{"formula": "Mg2In2Se4S", "sg": "P-3m1, no. 164", "case": "evaluated at temperature T = 300 K", "xc": "r²SCAN+rVV10", "lattice thermal conductivity [W m-1 K-1]": 2.7, "lattice thermal conductivity without isotope scattering [W m-1 K-1]": 2.8, "κ_lat (grain size 100 nm) [W m-1 K-1]": 2.0, "phononic thermal diffusivity [mm²/s]": 1.7, "isochoric heat capacity Cv [MJ/(m³ K)]": 1.58, "Cv-weighted anharmonic phonon linewidth as % of frequency": 5.5}
{"formula": "BeSiAsP", "sg": "I2_12_12_1, no. 24", "case": "evaluated at temperature T = 300 K", "xc": "r2SCAN meta-GGA", "lattice thermal conductivity [W m-1 K-1]": 100, "lattice thermal conductivity without isotope scattering [W m-1 K-1]": 100, "κ_lat (grain size 100 nm) [W m-1 K-1]": 22, "phononic thermal diffusivity [mm²/s]": 55, "isochoric heat capacity Cv [MJ/(m³ K)]": 1.83, "Cv-weighted anharmonic phonon linewidth as % of frequency": 0.27}
{"formula": "olivine-type CaYGaO4", "sg": "Pnma", "case": "at 600 K", "xc": "r2SCAN meta-GGA", "κL along a [W m-1 K-1]": 3.9, "lattice thermal conductivity along [010] [W m-1 K-1]": 5.6, "lattice thermal conductivity κl in the c direction [W m-1 K-1]": 4.9}
{"formula": "Sc3InS6 (scandium indium sulfide)", "sg": "R3, no. 146", "case": "evaluated at temperature T = 600 K", "xc": "r2SCAN meta-GGA", "κL along a [W m-1 K-1]": 1.5, "lattice thermal conductivity along [010] [W m-1 K-1]": 1.5, "lattice thermal conductivity κl in the c direction [W m-1 K-1]": 1.7}
{"formula": "Lu2WO6 (lutetium tungsten oxide)", "sg": "P2/c, no. 13", "case": "evaluated at temperature T = 300 K", "xc": "r2SCAN meta-GGA", "κL along a [W m-1 K-1]": 4.9, "lattice thermal conductivity along [010] [W m-1 K-1]": 5.7, "lattice thermal conductivity κl in the c direction [W m-1 K-1]": 4.9}
{"formula": "RbAuS", "sg": "Cmcm", "case": "at 300 K", "xc": "r²SCAN+rVV10", "lattice thermal conductivity [W m-1 K-1]": 1.3, "lattice thermal conductivity without isotope scattering [W m-1 K-1]": 1.3, "κ_lat (grain size 100 nm) [W m-1 K-1]": 1.1, "phononic thermal diffusivity [mm²/s]": 0.96, "isochoric heat capacity Cv [MJ/(m³ K)]": 1.36, "Cv-weighted anharmonic phonon linewidth as % of frequency": 3.4}
{"formula": "anti-CdI2-type Ti2O", "case": "evaluated at temperature T = 600 K", "xc": "r2SCAN meta-GGA", "remark": "metallic, and in good metals electrons carry most of the heat; by r2SCAN, their part is 38 W/(m K) at 300 K; the lattice part leaves out scattering by electrons, so may be too high", "lattice thermal conductivity [W m-1 K-1]": 20, "lattice thermal conductivity without isotope scattering [W m-1 K-1]": 21, "κ_lat (grain size 100 nm) [W m-1 K-1]": 16, "phononic thermal diffusivity [mm²/s]": 6.1, "isochoric heat capacity Cv [MJ/(m³ K)]": 3.25, "Cv-weighted anharmonic phonon linewidth as % of frequency": 1.4}
{"formula": "MgNi2IrO6 (magnesium nickel iridium oxide)", "sg": "R3, no. 146", "case": "evaluated at temperature T = 600 K", "xc": "r²SCAN+U", "κL along a [W m-1 K-1]": 5.0, "lattice thermal conductivity along [010] [W m-1 K-1]": 5.0, "lattice thermal conductivity κl in the c direction [W m-1 K-1]": 5.0}